First-principles data

- InAlP2 (P-4m2) with Cd on 12.5% of the Al sites (1.4×10²¹ cm⁻³), ordered alloy, periodic array of neutral dopants, at the undoped r2SCAN lattice, no spin-orbit coupling: LAK on r²SCAN geometries (remark: not checked against measurements) rms hole–defect scattering matrix element of the dopant multiplied by supercell volume Ω, for q = 0.78 Å⁻¹ at 0.21 eV from the valence band maximum 70 eV Å³
- equilibrium [Mn(C$_{6}$H$_{5}$O$_{7}$)(H$_{2}$O)$_{4}$]⁻(aq) + H$_{2}$O ⇌ [Mn(C$_{6}$H$_{5}$O$_{7}$)(OH)(H$_{2}$O)$_{4}$]²⁻(aq) + H⁺(aq), ligand, in any protonation state: citrate: ωB97M-V/C-PCM//B3LYP-D4 with no outer waters and a literature proton hydration energy (remark: the same calculation in ωB97M-V/SMD missed its lab check) acid ionization constant (pK_a) at 25 °C 16.7
- zinc-blende gallium arsenide, S substitutional on As complexed with an interstitial H atom, charge +1, spin 1/2, about C3v symmetry, nucleus: As with 4 Ga at 2.42 to 2.45 Å, 4.57 Å from the atom with the most spin, mean of 3 alike: DD-PBE0 on HSE06 geometries (remark: this charge is never the stable one) ⁷⁵As nuclear quadrupole coupling constant 6.83 MHz, spin-up minus spin-down electron count in the atom's Voronoi cell 0.041 electrons
- single H trapped at an O vacancy in amorphous In–W–O with an In:W cation ratio of 5:1, mean over sites, Fermi level at the conduction band minimum, against ½O2 and ½H2: HSE06 (relaxed in HSE06) (remark: a learned potential made the glass; not checked against measurements; single trapped electrons weren't searched, and may be lower in hybrids) defect formation energy E^f[X^q] for q = +1 3.30 eV
- tellurobismuthite (bismuth telluride), Sb substitutional on Te, on the 6c site with 3 Bi + 2 Te neighbours at a mean 3.36 Å: HSE shortest Sb–Te bond length, q = +1 2.81 Å, off-centre displacement of the Sb atom at charge +1 0.59 Å
- a-InGaZnO$_{4}$ surface at a coverage of 6.9 OH/nm², band of the bend of OH bonded to Ga and In (mixed with the Si-O stretch of OH bonded to Si; the lower in wavenumber of 2 such; one mode per cell) at the reacting site after the step O-SiH3* + H2O → O-SiH2(OH)* + H2 (earlier: SiH3(NiPr2) binds at O-H and loses NiPr2 as HNiPr2), 1.2 nm² cell: r²SCAN+rVV10 (remark: such values missed their lab check in r2SCAN+rVV10; one small patch, and a learned potential made the glass; the product may have lower forms) harmonic normal-mode frequency 890 cm^-1
- bare rutile GeO2(110), ordered monolayer of the phosphonic acid C8H19O3P (R-PO(OH)2 → RPO3H* + H*, R = octyl, H* on a surface anion), 4.2 molecules per nm², 3 per cell: r²SCAN+rVV10 on rev-vdW-DF2 geometries (remark: not checked against measurements; sensitive to the slab's thickness; not every molecule is bonded to the surface; a proton has passed between the heads, so the equation gives their average form) energy of reaction per attached molecule starting from the unfunctionalised substrate and the gas (negative if downhill) -3.30 eV
- unmodified aluminum (111), ordered monolayer of the thiol C12H26S (R-SH → RS* + ½ H2, R = dodecyl), 4.15 molecules per nm², 2 per cell: r²SCAN+rVV10 on rev-vdW-DF2 geometries (remark: not checked against measurements; a thicker slab binds a little more weakly) energy of reaction per attached molecule starting from the unfunctionalised substrate and the gas (negative if downhill) -2.09 eV
- a Ga vacancy near the interface of Al2SiO5 on GaN(0001), 6.1 Å into the GaN from interface 1, the Ga face, (0001), of GaN against Al2SiO5, at a site bonded to 4 N: HSE (remark: one site in one model; a metastable level; the defect moves or rebonds away from this site; a broken-symmetry spin state; this method missed its lab check; includes rebonding) optical (vertical) defect level for charge +2 → +1, referenced to the valence band edge of GaN 2.88 eV, Franck-Condon relaxation energy in charge state +1 after the vertical transition from +2 1.21 eV, mass-weighted structural difference between the equilibrium geometries in charge states +2 and +1 13.5 amu^½ Å
- ordered Ga$_{0.5}$Al$_{0.5}$Sb [P-4m2, #115], C substitutional on Al, an ordered alloy: DD-RSH-CAM shortest C–Sb bond length, q = -1 2.34 Å, off-centre displacement of the C atom at charge -1 0.02 Å
- otherwise H-covered 4H-SiC(0001) with bilayer steps, reaction AlCl3(g) → AlCl2* + Cl* (dissociative adsorption) at two neighbouring atoms of a step's edge (bare C and bare C), 2.62 nm² cell: RPBE//r²SCAN+rVV10 (remark: r2SCAN+rVV10 missed its lab check on barriers; a higher saddle may lie on the way; a spin crossing wasn't calculated; the saddle covers only a later part of the step; the saddle covers only part of the step) backward reaction barrier 0.05 eV
- ordered Hf$_{0.5}$Zr$_{0.5}$O$_{2}$ [Pc, #7], C substitutional on O complexed with a Sc substitutional on Hf, polar orthorhombic phase, Hf and Zr in alternate (001) planes, charge 0, spin 1/2, on the O site with 2 Hf and 1 Zr at a mean 2.11 Å, about C1 symmetry, nucleus: Zr with 6 O at 2.04 to 2.34 Å and 1 C at 2.36 Å, 2.36 Å from the atom with the most spin: r²SCAN on HSE06 geometries (remark: this charge is never the stable one; the isotropic part lacks core polarization; in a test radical the isotropic part was over 25% off the all-electron value) anisotropic component (A∥ − A$_{iso}$)/2 of the ⁹¹Zr hyperfine tensor -8.50 MHz
- monoclinic hafnia [P2$_{1}$/c, #14], Mg substitutional on Hf complexed with an interstitial Li atom, charge 0, spin 1/2, about C1 symmetry: DD-PBE0 on HSE06 geometries (remark: this charge is never the stable one) total net spin on hafnium atoms -0.03 electrons, total net spin on lithium atoms 0.00 electrons, total net spin on magnesium atoms 0.00 electrons, total net spin on oxygen atoms 1.03 electrons
- a free-standing (100) film of 6 cation layers cut from polar orthorhombic (Pca21) HfO2, polar axis c, 1×2 cell, bare, doped with 1 Y for Hf and 1 interstitial H per 51 Å² cell, dopants in the middle layers: r²SCAN+rVV10 (remark: not checked against measurements; the doped film is only metastable) average bond-vector distortion on doping, cation layer 1 from the surface, two-face average 0.09 Å, average bond-vector distortion on doping, cation layer 2 from the surface, two-face average 0.12 Å, average bond-vector distortion on doping, cation layer 3 from the surface, two-face average 0.12 Å
- amorphous La2O3, reaction La-O + CH3OH → La-OCH3 + H-O of one molecule with one La-O bond, at one 2.37 Å bond picked for a low transition state, with the attacked La bonded to 5 O, and the leaving O to 4 La at angles of 103°, 112° and 139° to the bond, before the molecule comes: r²SCAN+rVV10 (remark: a learned potential made the glass) partial charge of the attacked lanthanum from Bader analysis 2.06 e, Bader charge q(O) of the leaving atom -1.40 e
- α-cristobalite SiO2(101) with 4.9 single silanols per nm², band of the antisymmetric Si-O stretch of O bonded to two Si (one mode per cell) at the reacting site before the step O-SiMe3* + SiH(NMe2)3 → O-SiH(NMe2)2* + SiMe3(NMe2) (earlier: SiMe3(NMe2) binds at O-H and loses NMe2 as HNMe2), 1.6 nm² cell: rev-vdW-DF2 average length of the stretching bonds 1.640 Å
- Ge(OH)$_{3}$-OSiH$_{3}$ + H$_{3}$O⁺ acid hydrolysis reaction (aqueous, Ge-O cleavage, SiGe oxide cluster model), 6 further explicit waters, etchant at 1 mol/L, associative path: ωB97M-V/SMD//B3LYP-D4 (remark: this method missed its lab check; probably too high, as the hydronium must stay beside the bond) ΔG‡ component at 25 °C from the electronic energy in vacuum -57.3 kJ/mol, continuum solvation contribution to the Gibbs energy of activation at 25 °C 39.5 kJ/mol, contribution of the zero-point energy change to the free energy of activation at 25 °C 3.4 kJ/mol, thermal enthalpy contribution to the Gibbs free energy of activation at 25 °C -3.8 kJ/mol, entropic component of the activation free energy (−TΔS, 25 °C) 65.3 kJ/mol
- monolayer MoS$_{2}$ containing F_S substitutional defects at 1.4 nm⁻², recoil ejection of MoF from the surface, kick along the outward normal to the group MoF as a whole with ligands that it shared with its neighbours, which has 5 Mo-S and 2 F-Mo bonds to the surface and whose Mo lies 1.58 Å below the highest atom, 1.40 nm² cell at 0 K: RPBE on r²SCAN geometries (remark: not checked against measurements) unrelaxed removal energy of neutral MoF (all atoms fixed) 10.63 eV
- SiH$_{3}$Br* → SiH$_{3}$* + Br* on the Si/Ti-terminated C54-TiSi$_{2}$(131) surface (lattice parameters a < b < c): harmonic transition-state theory on optB88-vdW//rev-vdW-DF2 (remark: the same calculation in rev-vdW-DF2 missed its lab check on barriers; the saddle has no imaginary mode on a rigid slab; it probably has a faster way to split; the saddle is mainly another motion than the bond's breaking) 200 °C forward rate constant, log10(k/s⁻¹) 8.2, 300 °C forward rate constant, log10(k/s⁻¹) 9.0, 400 °C forward rate constant, log10(k/s⁻¹) 9.5, log10(k$_{rev}$/s⁻¹) at 300 °C, per site at unit coverages -0.7, log₁₀ of the surface reaction probability per collision from the gas phase at 300 °C 0.0
- unbroken Si–Si bond near the interface of SiO$_{2}$ with relaxed Si$_{0.25}$Ge$_{0.75}$(001), 0.7 Å into the Si0.25Ge0.75 from interface 2, total charge 0, reaction: Si-Si + NH3 → Si-NH2 + H-Si: RPBE + transition-state theory with a kT/h prefactor (remark: one path at one site in one model; an end point may not be fully relaxed; not checked against measurements) common logarithm of the zero-point-corrected back-reaction rate in s⁻¹ at 125 °C -11.5, common logarithm of the zero-point-corrected back-reaction rate in s⁻¹ at 400 °C -1.3
- monoclinic zirconium dioxide, N substitutional on O complexed with a Sr substitutional on Zr, charge +2, spin 1/2, on the O site with 3 Zr at a mean 2.09 Å, about C1 symmetry, nucleus: O with 4 Zr at 2.13 to 2.28 Å, 2.55 Å from the atom with the most spin: HSE a$_{iso}$(¹⁷O) -9.31 MHz, axial component of the ¹⁷O hyperfine tensor, (A∥ − A$_{iso}$)/2 -3.26 MHz, ¹⁷O nuclear quadrupole coupling e²Qq/h -1.05 MHz, asymmetry parameter η 0.46, spin-up minus spin-down electron count in the atom's Voronoi cell 0.018 electrons, site-projected net spin of s character (PAW sphere) 0.001 electrons
- biaxially strained GaN(10-10) (−1.5% in plane, otherwise clean), reaction H* + H* → H2(g) (recombinative desorption) at two bonded surface atoms (Ga-H and N-H), 1.28 nm² cell: r²SCAN+rVV10 TS distance between the two H atoms that become bonded 0.94 Å, d(Ga–H) at the TS (bond cleaved) 1.87 Å, d(N–H) at the TS (bond cleaved) 1.55 Å, minimum possible magnitude of the imaginary frequency at the saddle point 1223 cm^-1
- amorphous oxide of Ga and Zn in the atomic ratio 1:5, Zn atom (bonded to 4 O; 3.75 Å from the defect) at an O vacancy holding one H (charge +1; as H on metal; the missing O was bonded to 1 Ga and 2 Zn; nearest metals Ga at 1.8 Å, Zn at 1.9 Å, Zn at 2.4 Å, Zn at 3.3 Å and Zn at 3.6 Å): r²SCAN (remark: not checked against measurements; a learned potential made the glass; without the cell's charged background, about 0.2 eV higher per unit of positive charge; with the core hole its sign may differ) initial-state Zn 1s binding energy relative to the average for zinc in the defect-free film 0.01 eV, ΔE$_{B}$(Zn 1s, initial state) with respect to the same site in the defect-free cell 0.03 eV
- amorphous oxide of In and Zn in the atomic ratio 1:1, O atom (bonded to 1 In and 3 Zn; 3.21 Å from the defect) at an O vacancy (charge 0; the missing O was bonded to 3 In; nearest metals In at 2.0 Å, In at 2.3 Å, In at 2.6 Å, Zn at 3.2 Å and Zn at 3.3 Å): r²SCAN (remark: not checked against measurements; a learned potential made the glass; it may ionize in a larger cell; with the core hole its sign may differ) initial-state O 1s binding energy relative to the average for oxygen in the defect-free film 0.57 eV, ΔE$_{B}$(O 1s, initial state) with respect to the same site in the defect-free cell 0.19 eV